Simulation summary

crystal  case  theory  remark  result
crystalline HfV on amorphous ZrO2 with 4.5 O/nm² between them  -  DFT-r2SCAN  a learned potential made the glass  vacuum work function of the electrode cleaved from the insulator 3.728 eV; work of adhesion W_ad for rigid separation 3.820 J m-2
As in place of Si at the interface of β-Si3N4 on Si(111)  1.95×10¹⁴ per cm²  DFT-HSE06  another sort of site lies lower; an idealized interface; this method failed its lab check  total energy with the impurity replacing Si in the interior of Si minus that with it at the main interface site 0.33 eV; E(Si site, 3rd atomic layer of Si) − E(main interface site) 0.00 eV; relative total energy with the impurity replacing an interfacial N atom, main interface site as zero -0.08 eV; ΔE(X_Si, bulk β-Si3N4), referenced to the main interface site 5.92 eV
film of LaPd3 on cadmium selenide (0001)  -  r2SCAN with HSE06 band edges  this method failed its lab check  barrier height Φ_Bn -0.39 eV; barrier height Φ_Bp 1.81 eV
P6422 TaSi2(10-10) on Pnma Sb2S3(100)  -  r2SCAN+rVV10  this method failed a lab check: work of separation  work per unit area to separate the interface into two free surfaces 1.66 J m-2
CdxMg1−xS (x = 0.0625)/cadmium selenide heterojunction, (001) orientation, at the in-plane lattice constant of InP  -  HSE06 with spin–orbit coupling  -  E_c(second layer) - E_c(first layer) -1.454 eV; E_v(first layer) - E_v(second layer) -1.263 eV; calculated energy gap of the first layer 4.022 eV; calculated energy gap of the second layer 1.304 eV
monolayer tin diselenide stacked on monolayer CdPSe3  -  HSE06 with r2SCAN's spin-orbit shift  -  calculated energy gap of the bottom layer 2.368 eV; calculated energy gap of the top layer 1.452 eV
iridium(111)/α-silicon nitride-structured silicon nitride (10−10)  -  r2SCAN+rVV10  -  film–substrate separation 1.97 Å
V2AlC on F-terminated diamond(001)  -  r2SCAN with HSE06 band edges  this method failed its lab check  barrier height Φ_Bn 1.47 eV; barrier height Φ_Bp 3.83 eV
LiC(101) (Immm)/yttrium oxyfluoride (0001) (R-3m)  -  r2SCAN+rVV10 with HSE06 band edges  -  E_v(film) - E_v(substrate) 1.36 eV; E_c(film) - E_c(substrate) -0.66 eV
carbon replacing silicon at the interface of C54 TiSi2(311) on Si(111)  1.3×10¹⁴ cm⁻²  DFT-r2SCAN  another sort of site lies lower; a lone dopant may differ; an idealized interface; this method failed its lab check  electron SBH 0.34 eV; Φ_Bp 0.44 eV
AlAs1−xPx (x = 0.1875)/Al0.9375Ga0.0625As0.5625P0.4375 heterojunction, (110) orientation, at the in-plane lattice constant of GaAs  -  HSE06 with spin–orbit coupling  -  E_c(second layer) - E_c(first layer) -0.041 eV; E_v(first layer) - E_v(second layer) 0.045 eV; calculated energy gap of the first layer 1.986 eV; calculated energy gap of the second layer 1.991 eV
gallium antimonide/AlxGa1−xSb (x = 0.4375) heterojunction, (001) orientation, at the in-plane lattice constant of Al0.1875Ga0.8125Sb  -  HSE06 with spin–orbit coupling  -  E_c(second layer) - E_c(first layer) 0.347 eV; E_v(first layer) - E_v(second layer) 0.209 eV; calculated energy gap of the first layer 0.566 eV; calculated energy gap of the second layer 1.123 eV